DFT results

Within GGA-PBE, LaLuO<sub>6</sub>ScY in R3, No. 146 is found to have an electron effective mass of 0.57 m_e.
Within optB86b-vdW, Li6PAs in P-6m2 (+4.5% biaxial strain in the (10-10) plane) is found to have an electron effective mass of 0.31 m_e.
Within AM05, ordered Sn<sub>0.5</sub>Si<sub>0.5</sub>O<sub>2</sub> in P2<sub>1</sub>, No. 4 is found to have an electron effective mass of 0.56 m_e.
ordered GaTe<sub>0.5</sub>Se<sub>0.5</sub> in P-6m2, No. 187 (uniaxial strain ε = -2% along [1-100]) was studied in PBE+D3(BJ) (remark: doubtful: the gap is so narrow that the bands may be inverted), where its electron effective mass equals 0.07 m_e.
berlinite AlPO4 in P3121 (-1% biaxial strain in the (0001) plane) was studied in GGA-PBE, where its electron effective mass equals 0.51 m_e.
LaO<sub>8</sub>ScTa<sub>2</sub> in P2, No. 3 (in the YScTa<sub>2</sub>O<sub>8</sub> lattice) was studied in GGA-PBEsol, where its electron effective mass equals 2.40 m_e.
Within RPBE, a sheet of GeSb2SeTe3 (-1.2% biaxial strain in its plane) is found to have an electron effective mass of 0.11 m_e.
Within GGA-PBEsol, silica in Pna2<sub>1</sub>, No. 33 is found to have an electron effective mass of 0.53 m_e. Measurements on SiO2 (amorphous) find an electron mass of 0.5 m_e (film, tunnelling effective mass, thermally grown thin oxide, Fowler-Nordheim tunnelling).